* hole polaron in corundum In2O3 strained by 0% and −2%: PBEsol+U self-trapping energy E_ST 0.826 eV, hopping energy barrier ΔE_hop 0.423 eV, optical trap energy 2.14 eV